Simulation summary

crystal  symmetry  case  functional  remark  result
monoclinic zirconium dioxide  P2_1/c  C interstitial (C(i)), M_tot = 1 μ_B at q = -1, M_tot = 0 μ_B at q = -2, metastable state at q = -2  DD-r2SCAN  one charge is never the lowest (negative U)  double acceptor level (−1/−2) above Ev 4.14 eV; double acceptor level (−1/−2) below Ec 1.87 eV
reaction Ru(EtCp)(dmpd)* → Ru(dmpd)* + (EtCp)* on Ru(0001) precovered with 7.5 CO per nm²  -  1.59 nm² cell, dmpd: 2,4-dimethylpentadienyl  harmonic transition-state theory on rev-vdW-DF2  this method missed its lab check on clean surfaces' barriers; a lower path may have been missed; the saddle is mainly another motion than the bond's breaking; may be too fast, as any rise to the separated fragments isn't counted  log10 kf(200 °C) in s⁻¹ 3.5; log10 kf(300 °C) in s⁻¹ 5.1; log10 kf(400 °C) in s⁻¹ 6.3
periodic (110) heterostructure of alternating B1-phase MgO and ZnO layers  -  fully relaxed P4/mmm cell, repeat of 1 + 1 cation layers  r2SCAN+rVV10  not checked against measurements  proportion of the valence band edge derived from oxygen states 0.68; proportion of the valence band edge derived from zinc states 0.32; normalised weight w_Zn at the conduction band edge 0.60; normalised weight w_O at the conduction band edge 0.35; normalised weight w_Mg at the conduction band edge 0.05
the reaction Ni(CH2CHCH2)(Cp)* → Ni(cyclo[CCHCHCHCH])(CH2CHCH2)* + H* on Ni/Si-terminated NiSi(111) precovered with 1.7 CH2CHCH2 per nm²  -  1.16 nm² cell  r2SCAN+rVV10//rev-vdW-DF2  the same calculation in rev-vdW-DF2 missed its lab check on clean surfaces' barriers; the barrier may be far too high, as the path may not begin at the reactant's lowest pose; it binds differently on the clean surface  ΔΔE_TS (covered − clean, each vs. gas phase) -0.15 eV
zincblende indium(III) phosphide  -  Sn–Be defect pair (SnIn–BeIn), ground-state structure at each charge state q  hybrid DFT (HSE06)  -  lowest principal elastic dipole moment at charge 0 (positive sign: defect expands the lattice) -11.1 eV; P2 (q = 0), elastic dipole tensor eigenvalue with P1 ≤ P2 ≤ P3 (positive for expansion) -11.0 eV; elastic dipole tensor, max. principal value (q = 0, > 0 for expansion) -10.6 eV
hydroxylated (-111) surface of monoclinic HfO2 with 2.3 terminal and 2.3 bridging OH groups per nm²  -  surface O atom (bonded to H and 3 Hf; donating an H bond to Cl; 1.2 Å below the adsorbate-free surface's top heavy atom) beside reacted WCl6 (split into Cl5W (on Hf and O) and Cl (on Hf)), 0.76 nm⁻² coverage  HSE06 ΔSCF on r2SCAN+rVV10 geometries  its lab check passed, but had no case like this; other products may be lower  O 1s BE (vs. E_vac of the adsorbate-free surface, one-point calibration to experiment) 537.00 eV; binding energy offset of the oxygen 1s photoemission peak from the substrate's own peak 1.80 eV
amorphous In-Ga-Zn-O (In:Ga:Zn = 4:1:1)  -  In atom (with a share of the trapped electrons; neighbours O at 2.12, 2.19, 2.24 and 2.30 Å; nearest metal Zn at 2.99 Å; 5.56 Å from the defect) at interstitial H (charge -1; as a hydroxyl; nearest metals In at 2.4 Å, Ga at 2.5 Å, In at 2.5 Å, In at 2.6 Å and Zn at 2.7 Å)  LAK on r2SCAN geometries  such values missed their lab check, which had only other elements; a learned potential made the glass; it may ionize in a larger cell; metals trap two of the electrons, and in HSE06 such forms are almost never as stable as charge +1; includes a lasting rearrangement of the glass  C_Q (e²qQ/h) of ¹¹⁵In 285 MHz; EFG asymmetry parameter η 0.41
reaction SiH3CH3* → CH3* + SiH3* on Si-terminated MnP-type RhSi(011) (axes b < a < c) precovered with 4.4 PF3 per nm²  -  surface cell area 1.58 nm²  r2SCAN+rVV10//rev-vdW-DF2  not checked against measurements  ΔrE for separately adsorbed species -0.56 eV